InBAl2Sb2P2 in Pmm2 was studied in TPSS (remark: doubtful: it includes the strain energy of another functional's geometry), where its formation energy referenced to the Pmm2 phases of InBAl2Sb4 and InBAl2P4 equals 114.7 meV/atom.